r²SCAN run on NaGeS₂ (P1̄, No. 2) finished: volume = 24.6 Å³/atom